Simulation summary

Formula & Symmetry & Case & Theory & Remark & Result \\
\hline
Ga$_4$NPSbAs & #82 & - & PET-OMat-S (machine-learned potential) & - & incompressibility 75 GPa \\
Cs$_2$Ac$_2$SeS$_3$ & #6 & under uniaxial strain of +1.6% in the [100] direction, other dimensions fixed & PBEsol & without LO-TO splitting & highest phonon wavenumber at q = 0 (without LO–TO splitting) 226 1/cm \\
ScAuIn$_5$ & #123 & - & PET-OMAD-S (machine-learned potential) & - & volume 23 A^3/atom \\
VNi$_5$ & #65 & - & MACE-MPA-0 (machine-learned potential) & - & incompressibility 214 GPa \\
LaSn2Sb & P4/mmm & - & HSE06 & - & incompressibility 60 GPa \\
Sc$_2$GaAlN$_4$ & #123 & P = 5 GPa & HSE06 & - & calculated lowest direct bandgap 1.905 eV \\
In2CH2 & P-3m1 & - & HSE06 & - & calculated E$_{gap}$ 1.8 eV \\
Cu$_5$Si & #65 & - & r²SCAN+D3(BJ)-ATM & - & formation energy 0.0 eV/atom \\
MoPt2-type VPt$_2$ & - & biaxial ε$_∥$ = -0.75%, (010) plane & HSE06 & - & minimum optical phonon frequency ω$_{min}$ at the Γ point (imaginary modes negative) 110.5 1/cm \\
ZrTi$_3$N$_2$ & #38 & - & r²SCAN+D3(BJ) & - & formation energy -1.5 eV/atom \\
GeC & #187 & biaxial ε$_∥$ = -3%, (0001) plane & PBEsol & without LO-TO splitting & highest phonon wavenumber at q = 0 (without LO–TO splitting) 967 1/cm \\
K$_4$Na$_2$AsP & #187 & - & HSE06 & - & calculated E$_{gap}$ 0.8 eV \\